Calculated properties

a regular O atom (as a self-trapping site) near the interface of amorphous HfO2 on amorphous In3GaZn2O8, 5.3 Å into the amorphous HfO2 from interface 2, at a site bonded to 2 Hf; hybrid DFT (HSE06) (remark: one site in one model; the glass itself may hold the carrier; the carrier is trapped on other atoms nearby; this method missed its lab check); E(+1/0) − EV, with EV of amorphous In3GaZn2O8 0.68 eV; EC − Et (+1/0, a-In3GaZn2O8) 1.58 eV; E(+1/0) − EV, with EV of amorphous HfO2 0.59 eV; EC − Et (+1/0, a-HfO2) 4.96 eV
near-interfacial V_O defect containing 2 added H atoms, a-Al2O3 on a-In3GaZn2O8, distance from interface 2 into the amorphous Al2O3: 0.4 Å; HISS (remark: one site in one model; the passivant doesn't stay bonded at the defect; the defect moves or rebonds away from this site; includes a wider rearrangement of the stack; its depth differs with its charge; the same calculation in HSE06 missed its lab check); E(+4/+2) − EV, with EV of amorphous In3GaZn2O8 2.44 eV